When a tellurium self-interstitial in In$_2$Te$_2$Se in Cc is calculated with r2SCAN+rVV10 with HSE06 band edges, the zero-phonon transition energy for electron capture by the q = +1 defect is 0.96 eV, the Franck–Condon shift for electron capture at charge +1 is 0.24 eV, the average phonon energy for electron capture in charge state +1 is 13 meV, the Huang–Rhys factor (lower bound) for electron capture in the +1 charge state is 18.4, the classical nonradiative multiphonon (NMP) barrier for electron capture in charge state +1 is 0.54 eV and the emission peak energy for radiative electron capture in charge state +1 is 0.72 eV.